formula	symmetry	method	remark	formation energy from the elements [eV/atom]
Ag₆STeCl₂	C2	r2SCAN+rVV10	doubtful: it includes the strain energy of another functional's geometry	-0.3